Simulation summary

polar o-phase (Pca21) Hf<sub>0.5</sub>Zr<sub>0.5</sub>O<sub>2</sub> (010) film with 6 layers of metal ions and vacuum on both sides, polar c axis, alternating Hf and Zr planes, under -3% biaxial strain, clean surfaces; r²SCAN+rVV10 (remark: not checked against measurements); surface energy (mean of both faces, relative to the equally strained crystal) 2.24 J m-2; E − E<sub>bulk</sub>(monoclinic P21/c, unstrained) 701.3 meV per cation; bulk energy difference ΔE (equally strained parent crystal minus unstrained monoclinic P21/c) 119.5 meV per cation; magnitude of the vacuum-level offset between the two faces 0.00 eV